DFT results

acid dissociation [WO2(C3H3O4)2(H2O)] ⇌ [WO2(C3H3O4)2(OH)]⁻ + H⁺ in water, ligand, in any protonation state: malonate | LC-ωPBE-D3(BJ)/SMD//B3LYP-D4 with no outer waters and a literature proton hydration energy (remark: the same calculation in ωB97M-V/SMD missed its lab check; the method's mean absolute error on like measurements is 4.1 log units) | pKa (25 °C): -4.9
4H-carborundum in #186, substitutional Cl on the C site, polytype 4H, h site of the C sublattice, defect charge +3 | HSE06 (partly with r2SCAN force constants) + T-matrix (remark: not checked against measurements; the defect's scattering is probably a little low; a charged defect's resonance can depend on the cell's size; from a small supercell, whose images affect the defect strongly) | ν_res, lowest resonant scattering frequency of phonons, sharp or broad, from phase shifts: 7.0 THz
Ni3Si (trinickel silicide) in #221, vacancy-assisted Mg migration, substituting for Ni, as a complex with a vacant Ni site | PBEsol on r2SCAN geometries (remark: the same calculation in r2SCAN missed its lab check; an upper bound) | diffusion activation energy at constant vacancy concentration: 0.98 eV
uncovered InP(110) surface, reaction H2 → H* + H* (dissociative adsorption), lateral cell area of 1.47 nm² | r2SCAN+rVV10 | ΔE_ZPE of the intrinsic activation barrier (adsorbed state → TS): -0.04 eV | ZPE correction to the transition state energy, referenced to the separated reactants: 0.02 eV | ZPE contribution to the adsorption energy of the precursor state before reaction: 0.06 eV | zero-point correction to ΔE_rxn, from the separated reactants to the product: 0.11 eV
amorphous In-Ga-Zn oxide (In:Ga:Zn = 2:1:2), In atom (bonded to 5 O; 3.67 Å from the defect) at interstitial H (charge +1; as a hydroxyl; nearest metals Zn at 2.5 Å, Zn at 2.5 Å, Ga at 2.5 Å, In at 2.7 Å and In at 3.2 Å) | LAK on r2SCAN geometries (remark: such values missed their lab check, which had only other elements; a learned potential made the glass) | C_Q (e²qQ/h) of ¹¹⁵In: 142 MHz
m-hafnium(IV) oxide, substitutional Ti on the Hf site next to substitutional Mg on the Hf site, charge -1, spin 1/2, about C1 symmetry, nucleus: O with 3 Hf at 2.03 to 2.16 Å, 2.9 Å from the atom with the most spin | hybrid DFT (HSE06) (remark: this charge is never the stable one) | Fermi contact hyperfine coupling a_iso of ¹⁷O: -4.15 MHz | ¹⁷O anisotropic hfi parameter (A∥ − a)/2: -4.59 MHz | oxygen-17 quadrupole coupling constant (QCC): -0.97 MHz | asymmetry parameter η: 0.60 | atomic spin population (Voronoi partitioning): 0.025 electrons | spin-up minus spin-down s occupation in the atom's PAW sphere: 0.001 electrons
layer of adsorbed CH3O on aluminum-terminated Ni2Al3 (10-11), lateral cell area: 1.21 nm² | rev-vdW-DF2 | work function for an areal density of 5.8 adsorbates per nm²: 2.98 eV | mean Bader partial charge summed over each adsorbate, at 5.8 adsorbates per square nanometer: -0.92 e
SiMe3Cl adsorbed on hydroxylated α-Al2O3(0001), with 5.1 terminal OH and 5.1 bridging OH per nm², adsorbed as the whole molecule, 0.73 per square nanometre | HSE06-D3//r2SCAN+rVV10 (remark: not checked against measurements; at best metastable, as a reacted form is lower in r2SCAN+rVV10) | E_slab+ads − E_slab − E_ads,free: -0.51 eV
a 5-atom Pd cluster on α-cristobalite SiO2(101) with 4.9 F per nm², lowest form found, unreacted with the surface | r2SCAN+rVV10 (remark: this method missed its lab check; an atom lies within the surface) | per-atom dissociation energy of the supported cluster into isolated adatoms: 1.27 eV | dissociation energy for loss of one atom as an isolated adatom: 1.62 eV
reaction Hf(MeCp)(NH2)* + H* → Hf(NH2)* + MeCpH* on Hf/N-terminated HfN(100), MeCpH: 1-methylcyclopentadiene | RPBE//rev-vdW-DF2 (remark: this method puts whole depositions too far uphill) | reaction energy with each species adsorbed separately: 2.32 eV
aqueous-phase scission of the silicon–nitrogen bond in SiF3-NHCH3 (a molecular model for SiCN) by the OH⁻ ion, 3 additional explicit water molecules, 1 M etchant, associative mechanism | r2SCAN-D4/SMD//B3LYP-D4 (remark: this method missed its lab check) | relative Gibbs energy of the pre-reactive complex (25 °C, separated reactants as zero): 31.8 kJ mol⁻¹ | G(TS1) − G(separated reactants) for Si–O formation at 25 °C: 33.4 kJ mol⁻¹ | relative free energy ΔG of the adduct IM1 at 25 °C (separated reactants taken as zero): 4.4 kJ mol⁻¹ | Gibbs energy ΔG of the 2nd intermediate (addition complex) relative to the infinitely separated reactants at 25 °C: -65.9 kJ mol⁻¹ | ΔG‡ of TS3 (step with 3 H transfers) with respect to the separated reactants at 25 °C: -39.7 kJ mol⁻¹ | relative Gibbs energy of intermediate 3 (adduct, 25 °C, separated reactants = 0): -76.8 kJ mol⁻¹
Pt adatom on freestanding pristine 1H-WSe2 monolayer, biaxially stretched by 6% | r2SCAN+rVV10 (remark: not checked against measurements; a trap on the path costs more to leave) | Eb for penetration through the sheet, from the landing site: 0.99 eV
2H-tungsten(IV) selenide, substitutional P on the Se site, 2H polytype, at the measured lattice, charge -1, C3v symmetry, local vibrational mode: the 2nd highest of 2, 2-fold degenerate | DFT (r2SCAN) | harmonic wavenumber: 342 cm-1 | harmonic vibrational frequency ω calculated with the smaller number of displacements used for comparing DFT functionals: 344 cm-1
B4 zinc monoxide, substitutional Os on the Zn site, net charge +3, electron spin 1/2, roughly Cs local symmetry | r2SCAN on HSE06 geometries | total spin population on the O atoms: 0.30 electrons | total spin population on the Os atoms: 0.66 electrons | total spin population on the Zn atoms: 0.04 electrons
single Nb atom on freestanding 1H-WSe2 monolayer with two adjacent Se column vacancies (four Se atoms missing) | RPBE on r2SCAN+rVV10 geometries (remark: not checked against measurements; leaving the opening costs more) | Eb for penetration through the sheet, from the landing site: 1.41 eV
cation-anion co-doped Hf0.5Zr0.5O2 (Sc on 6.25% of metal sites, Cl on 3.12% of anion sites) in the antipolar orthorhombic Pbca phase, zero external stress, random alloy modelled by one Hf15Zr15Sc2O62Cl2 SQS | HSE06 on r2SCAN+rVV10 geometries (remark: not checked against measurements) | HOMO offset relative to the polar orthorhombic Pca2_1 phase, with levels aligned at the anions: -0.06 eV | E_CBM − E_CBM(polar Pca21 phase), aligned at the anions: -0.07 eV